First-principles data

## Ge1 Ir1 Pd1 in P-62m
rev-vdW-DF2 results
DOS within ~0.2 eV of E_F: 0.671 states/eV per atom

## Mg1 Ni4 Sc1 in F-43m
PBEsol results
DOS within ~0.2 eV of E_F: 0.825 states/eV per atom
Hill-averaged shear modulus G_H: 75.93 GPa
aggregate Young's modulus Y (VRH): 195.3 GPa
elastic stiffness c11: 232.0 GPa
elastic stiffness c12: 112.5 GPa
elastic stiffness c44: 89.13 GPa

## Cu2 Ge2 Zr1 in I4/mmm
LDA results
DOS within ~0.2 eV of E_F: 0.326 states/eV per atom

## Ti3Mo2Co in P4/mmm
PBEsol+SOC results
DOS within ~0.2 eV of E_F: 1.115 states/eV per atom
largest local magnetic moment (spin contribution): 0.480 μB
maximum absolute local orbital moment: 0.026 μB

## Au1 Ga2 Zr1 in P4/mmm
OFR2 results
DOS within ~0.2 eV of E_F: 0.353 states/eV per atom
average band velocity magnitude at E_F: 6.516 10⁵ m/s

## Pd3 Ti2 in C2/m
PBEsol results
DOS within ~0.2 eV of E_F: 1.037 states/eV per atom

## Cd1 Cu2 Se1 Sn1 Te3 in Cm
vdW-DF-cx results
DOS within ~0.2 eV of E_F: 0.079 states/eV per atom

## Ga1 N1 Ti2 in R-3m
WC results
DOS within ~0.2 eV of E_F: 0.433 states/eV per atom
average band velocity magnitude at E_F: 3.154 10⁵ m/s

## B1 Ir6 Y2 in Fm-3m
r²SCAN+rVV10 results
DOS within ~0.2 eV of E_F: 0.422 states/eV per atom

## La2RhSe in P4/mmm
LDA results
DOS within ~0.2 eV of E_F: 0.821 states/eV per atom
average band velocity magnitude at E_F: 3.871 10⁵ m/s

## S5 Te1 Ti2 W1 in P3m1, at the lattice parameters of WMo₂S₅Te
r²SCAN+D3(BJ) results
DOS within ~0.2 eV of E_F: 0.387 states/eV per atom
spin polarization near the Fermi level: 35.16 %
largest local magnetic moment (spin contribution): 0.489 μB

## Pd1 Ti2 V3 in R-3m
TM results
DOS within ~0.2 eV of E_F: 0.880 states/eV per atom

## Heusler MnCo₂Si, (110) plane strained biaxially by +3%
WC results
DOS within ~0.2 eV of E_F: 0.323 states/eV per atom
average band velocity magnitude at E_F: 4.891 10⁵ m/s
spin polarization near the Fermi level: 98.95 %
largest local magnetic moment (spin contribution): 2.922 μB
experiment: unstrained MnCo2Si (Heusler, Fm-3m): ordered moment = 3.57 μB (for Mn)

## PtNiSi in P3m1
r²SCAN+SOC results
DOS within ~0.2 eV of E_F: 0.369 states/eV per atom

## Pt3 Ti1 in I4/mmm
SCAN+rVV10 results
DOS within ~0.2 eV of E_F: 0.571 states/eV per atom
average band velocity magnitude at E_F: 3.699 10⁵ m/s

## Ge1 Si1 Ti2 Zr2 in P4mm
OFR2 results
DOS within ~0.2 eV of E_F: 0.854 states/eV per atom

## Au2 Pt1 in Cmcm
HISS results
DOS within ~0.2 eV of E_F: 0.222 states/eV per atom

## In1 Ir2 Ti1 in P4/mmm
rMS-RPBEl results
DOS within ~0.2 eV of E_F: 0.440 states/eV per atom
average band velocity magnitude at E_F: 4.443 10⁵ m/s

## Au1 Zr7 in P4/mmm
LDA results
DOS within ~0.2 eV of E_F: 1.270 states/eV per atom

## Mg1 N1 Y3 in Pm-3m, (001) biaxial strain, ε_∥ = +3%, ε_⊥ = 0
optB86b-vdW results
remark: doubtful: the average over energy may be far from the value at the Fermi level itself, and can even change the other way
DOS within ~0.2 eV of E_F: 1.053 states/eV per atom

## Cu1 In1 Y2 in Fm-3m
LAK results
DOS within ~0.2 eV of E_F: 0.607 states/eV per atom
average band velocity magnitude at E_F: 3.369 10⁵ m/s

## Cu1 Ga1 N1 Sr1 in P4/nmm
LDA results
remark: doubtful
DOS within ~0.2 eV of E_F: 0.290 states/eV per atom

## ErAuCu4 in F-43m
PBEsol results
DOS within ~0.2 eV of E_F: 1.389 states/eV per atom
spin polarization near the Fermi level: -56.51 %
largest local magnetic moment (spin contribution): 2.595 μB

## Al2 Ca1 Si2 in P6₃/mmc
PBEsol results
DOS within ~0.2 eV of E_F: 0.193 states/eV per atom
Hill-averaged shear modulus G_H: 34.16 GPa
aggregate Young's modulus Y (VRH): 87.01 GPa
elastic stiffness c11: 129.8 GPa
elastic stiffness c12: 46.64 GPa
elastic stiffness c13: 34.85 GPa